DFT results

beta-Y2Si2O7 (space group C2/m) was studied in PET-OMAD-S (machine-learned potential), where its Debye temperature from elastic constants equals 544.2 K.

Within PBEsol, Ir3Zn (space group P4/mmm) is found to have a Debye temperature from elastic constants of 375.9 K.

Within LDA, Cd3ZnSe4 (space group Cm) is found to have a Debye temperature from elastic constants of 203.6 K.

Within PBEsol, Lu4O9Sr3 (space group R3) is found to have a Debye temperature from elastic constants of 364.2 K.

GeSSc2 (space group R-3m) was studied in HSE06, where its Debye temperature from elastic constants equals 432.8 K.

Within HSE06, Br2Cl2Cs2Pt (space group Pmm2) is found to have a Debye temperature from elastic constants of 110.6 K.

Within PBEsol, BaAg2Zn (space group R-3m) is found to have a Debye temperature from elastic constants of 187.4 K.

FrPtCl6 (space group R-3m) was studied in r²SCAN, where its Debye temperature from elastic constants equals 91.12 K.

TiNb2VN4 (space group Pmm2) was studied in PBEsol, where its Debye temperature from elastic constants equals 800.2 K.

HgS2Se2Zn3 (space group Cmm2) was studied in HISS, where its Debye temperature from elastic constants equals 265.9 K.

NbMo5 (space group Cmmm) was studied in HSE03, where its Debye temperature from elastic constants equals 475.6 K.

In5N2PAs2 (space group Cm) was studied in PET-OMat-S (machine-learned potential), where its Debye temperature from elastic constants equals 274.2 K.

Hf2NbSn (space group P4/mmm) was studied in PBEsol, where its Debye temperature from elastic constants equals 264.7 K.

Within PBEsol, ClO4Sb2Sc (space group P4/mmm) is found to have a Debye temperature from elastic constants of 415.7 K.

Fe3O6V (space group R3) was studied in PET-OMat-S (machine-learned potential) (remark: not the ground state), where its Debye temperature from elastic constants equals 529.4 K.

Within PBEsol, GeHfO8Pb2 (space group Immm) is found to have a Debye temperature from elastic constants of 394.3 K.

AgGaMg2Se4 (space group I-42m) was studied in PBEsol, where its Debye temperature from elastic constants equals 217.7 K.

Within PBEsol, B4Ta3Zr (space group Pmm2) is found to have a Debye temperature from elastic constants of 591.1 K.

Within PBEsol, CsTe2Y (space group P63/mmc) is found to have a Debye temperature from elastic constants of 177.2 K.

Within PBEsol, Al3As2In2Sb3 (space group R3m) is found to have a Debye temperature from elastic constants of 262.6 K.

PtSb2Sr (space group Cmmm) was studied in HISS, where its Debye temperature from elastic constants equals 193.8 K.

Within HSE06, N2NbY (space group R-3m) is found to have a Debye temperature from elastic constants of 669.6 K.

Within HSE06, Nb3Al5As (space group C2) is found to have a Debye temperature from elastic constants of 500.9 K.

CsMgSe3Y (space group Cmcm) was studied in PET-OMAD-S (machine-learned potential), where its Debye temperature from elastic constants equals 193.7 K.

NaAlSTe (space group I212121) was studied in PBEsol, where its Debye temperature from elastic constants equals 209.1 K.

BO4Ta (space group F-43m) was studied in LDA+U, where its Debye temperature from elastic constants equals 396.9 K.

Within PBEsol, NaPt2Se3 (space group R-3m) is found to have a Debye temperature from elastic constants of 156.3 K.

Within PBEsol, La2PbSnO6 (space group R-3) is found to have a Debye temperature from elastic constants of 314.1 K.

Within PBEsol, CuGaPd2 (space group P4/mmm) is found to have a Debye temperature from elastic constants of 362.2 K.

Within PBEsol, In3Ga4PAs6 (space group Cm) is found to have a Debye temperature from elastic constants of 292.8 K.

Within PBEsol, AgBrCs2 (space group P4/mmm) is found to have a Debye temperature from elastic constants of 126.2 K.

Ti2TaC2 (space group C2/c) was studied in PBEsol, where its Debye temperature from elastic constants equals 584.2 K.